Computed values

MnV₂O₅ (Cmcm, orthorhombic) by r²SCAN+U → mean spins with what they induce (Mn) 5 μB, mean spins with what they induce (V) 1 μB
C₂₇H₃₃N₃O₅ (P1, triclinic) by r²SCAN+rVV10 shifted to the HSE06 gap → refractive index at 589 nm (at 42° from a) 1.61, refractive index at 589 nm (at 19° from c) 1.76, refractive index at 589 nm (at 35° from b) 1.91
C₈H₇KS₂ (P2₁/c, monoclinic) by HSE06 → computed least direct gap 2.77 eV, computed band gap with spin-orbit coupling 2.74 eV
Mg₆Rh₅Ga (Immm, orthorhombic) by r²SCAN → plasma frequency 4.29 eV, rms Fermi velocity 6.45 ×10⁵ m/s, resistivity times mean free path 18.6 ×10⁻¹⁶ Ω m², lowest plasma frequency 3.77 eV, highest plasma frequency 4.71 eV, resistivity times mean free path along best axis 16.1 ×10⁻¹⁶ Ω m²
Hf₃CuBi (C2/m, monoclinic) by r²SCAN → electrons per atom (filled shells, Hf 5d) 3.1, band centre from the Fermi level (filled shells, Hf 5d) -1.83 eV, electrons per atom (filled shells, Cu 3d) 9.5, band centre from the Fermi level (filled shells, Cu 3d) -3.95 eV, electrons per atom (filled shells, Bi 6s) 1.6, band centre from the Fermi level (filled shells, Bi 6s) -11.69 eV
SrGa3Sn (Imm2) by r²SCAN → resistivity times mean free path along worst axis 80.1 ×10⁻¹⁶ Ω m²
La₃Ag₁₁ (Immm, orthorhombic) by r²SCAN → elastic constant (C44) 21.0 GPa, elastic constant (C55) 21.2 GPa, elastic constant (C66) 19.7 GPa
La₅Mg₈Sn₈ (C2/m, monoclinic) by r²SCAN → electrons per atom (filled shells, Sn 5p) 3.7, band centre from the Fermi level (filled shells, Sn 5p) -2.32 eV